orthorhombic VPd6Cu5 (Cmmm) by DFT (r2SCAN) → elastic shear modulus 45.7 GPa, elastic modulus 126 GPa, Poisson coefficient 0.38, density 10.4 g/cc, bulk modulus (K) 171 GPa, universal elastic anisotropy (AU) 7.6
monoclinic Nb4Cr2Ga3C3 (C2/c) by DFT (r2SCAN) → gallium 4p occupation number per atom 2.2, occupied Ga 4p band center relative to the Fermi level -3.14 eV, carbon 2p occupation number per atom 3.2, occupied C 2p band center relative to the Fermi level -4.58 eV
tetragonal ReGa3 (P4_2/mnm) by DFT (r2SCAN) → Drude plasma frequency 1.93 eV, root-mean-square Fermi velocity 2.16 ×10⁵ m/s, figure of merit ρ0λ 31.6 ×10⁻¹⁶ Ω m², lowest Drude plasma frequency 1.92 eV, ωp,max 1.94 eV, best-axis ρλ 30.5 ×10⁻¹⁶ Ω m²
orthorhombic Hf3NiPt2GaAl2 (Amm2) by DFT (r2SCAN) → Im ε_inter at ħω = 3 eV 15, Im ε_inter at ħω = 5 eV 12
Ca3PtCu3 (C2/m) by DFT (r2SCAN) → partial DOS of Ca 3d states at EF per eV and Ca atom 0.28, partial DOS of Pt 5d states at EF per eV and Pt atom 0.16, partial DOS of Cu 3d states at EF per eV and Cu atom 0.058
C17H13CuIN3S (P-1) by r2SCAN+rVV10 → E_hull 193 meV/atom, energy of cohesion 5.14 eV atom⁻¹, density 1.96 g/cc, spin-orbit-corrected formation energy per atom -0.015 eV atom⁻¹
orthorhombic Fe3Ni2Pd3 (Pmmm) by DFT (r2SCAN) → calculated energy band gap 0.00 eV
tetragonal BaPd2GeAs (I4/mmm) by DFT (r2SCAN) → arsenic electric field gradient (EFG) asymmetry parameter 0.00, unsigned quadrupole coupling constant (QCC) of As 86.5 MHz, highest zero-field quadrupole resonance frequency of the As nuclei 43.3 MHz
tetragonal Co2Pt9Zn (P4/mmm) by DFT (r2SCAN) → formation energy from the elements -0.21 eV atom⁻¹
tetragonal Ti2ReHg (P4/mmm) by DFT (r2SCAN) → cell volume per atom 16.7 Å³/atom
rhombohedral CdMoF6 (R-3) by r2SCAN+U → site-resolved magnetic moment (Mo) 1.13 Bohr magnetons
NbCoNiAl (F-43m) by DFT (r2SCAN) → bulk modulus B 189 GPa